At the r2SCAN+rVV10 level, gamma-GeTe shows a density of 6.22 g/cm³ and a cohesive energy of 3.29 eV/atom. Experiment gives GeTe (R3m) a density of 6.19 g/cm³ (298 K) and a cohesive energy of 589 kJ/mol (heats of formation).
At the r2SCAN, harmonic level, CaNb2CN2 (space group P63/mmc) shows a lowest optical phonon at Γ (negative if imaginary) by r2SCAN of 71 cm⁻¹, a highest phonon at Γ without the LO shift by r2SCAN of 670 cm⁻¹, a lowest phonon among the waves that double the cell (negative if imaginary) by r2SCAN of 46 cm⁻¹, a most imaginary phonon (negative, or 0 if there is none) by r2SCAN of 0 cm⁻¹, a top of the phonon spectrum by r2SCAN of 670 cm⁻¹ and a mean phonon frequency by r2SCAN of 364 cm⁻¹.
At the DFT-r2SCAN level, Ir3Bi2S2 (iridium bismuth sulfide) (space group R-3m) shows a bulk modulus of 114 GPa.
According to r2SCAN+U, AcCrO4 (actinium chromium oxide) (space group P21/c) has a volume of 14.7 Å³/atom.
At the r2SCAN, of the electrons alone, at long wavelengths level, YNbO4 (yttrium niobium oxide) (space group P2/c) shows a birefringence of 0.078 and a refractive index of 2.133.
At the DFT-r2SCAN level, WSiO5 (space group P4/n) shows a net moment of 0.00 μB/atom.
According to DFT-r2SCAN, BaInP (barium indium phosphide) (space group Pnma) has a calculated Kane energy of the transition across the least direct gap of 0.00 eV.
According to DFT-r2SCAN, Hf4CN3 (space group Pm-3m) has an energy of formation of -1.76 eV/atom.
At the r2SCAN0, of the electrons alone, at long wavelengths level, Cs2KBa2W2O8(AsO4) (space group P-1) shows a refractive index of 1.587 and a birefringence of 0.008.
According to DFT-HSE06, BaB4O7 (space group Pnma) has a calculated least direct gap of 8.54 eV.
According to HSE06 with independent particles, at long wavelengths, CuNbO3 (copper niobium oxide) (space group R-3c) (wavelength: 193) has a long-wave refractive index by independent particles on HSE06's bands of 2.57 and a long-wave birefringence by independent particles on HSE06's bands of 0.000.
According to DFT-r2SCAN, the (103) surface of Rb4CaP (space group P4/nmm) (remark: perhaps lowered by a distortion) has a surface energy of 0.17 J/m2.